First-principles data

MACE-MPA-0 (machine-learned potential) run on Ni4TiW [C2/m] finished: volume per atom = 12 Å³/atom
HSE06 run on ordered AlP0.5As0.5 [P-4m2] finished: theoretical E_gap = 1.9 eV
PBEsol run on CuGaSeTe [I212121] finished: volume per atom = 24 Å³/atom
HSE06 run on ordered Hg0.2Cd0.8S0.6Se0.4 [Cm], on the lattice of HgZn4S3Se2 finished: theoretical E_gap = 1.4 eV
HSE06 run on anatase O2Ti [I41/amd] finished: theoretical minimum direct energy gap = 3.848 eV; vs observed: smallest direct gap 3.5 eV (anatase)
WC run on Rh3Ru5 [Im-3m] (remark: doubtful) finished: DOS within ~0.2 eV of E_F = 1.996 states/eV per atom
PET-OMAD-S (machine-learned potential) run on Hf2MoN4Ti [R3m], +2.25% biaxial strain in the (11-20) plane, other dimensions held finished: total energy per atom referenced to zero strain = 17.13 meV per atom, average in-plane stress (σ_xx + σ_yy)/2 (tensile > 0) = 11.25 GPa
SevenNet-l3i5 (machine-learned potential) run on Si11Sn [R3], +4.5% biaxial strain in the (0001) plane, other dimensions held finished: total energy per atom referenced to zero strain = 44.87 meV per atom, average in-plane stress (σ_xx + σ_yy)/2 (tensile > 0) = 6.673 GPa
r²SCAN run on α-Zr [P63/mmc] finished: bulk modulus B = 95 GPa; vs observed: bulk modulus 89.8 GPa
LDA run on Co2FeNi3 [P2/m], +1% biaxial strain in the (001) plane finished: DOS within ~0.2 eV of E_F = 1.099 states/eV per atom, spin polarisation of the electronic states near the Fermi level = -61.66 %, largest local spin magnetic moment μ_spin = 2.422 μ_B, total energy per atom referenced to zero strain = 3.204 meV per atom, average in-plane stress (σ_xx + σ_yy)/2 (tensile > 0) = 5.090 GPa
PBEsol run on Pt3PdGeSi3 [Pm], at 16 GPa finished: DOS within ~0.2 eV of E_F = 0.219 states/eV per atom
MEAM (force field) run on Cu3Ni [R-3m], -1% biaxial strain in the (0001) plane finished: volume per atom = 11 Å³/atom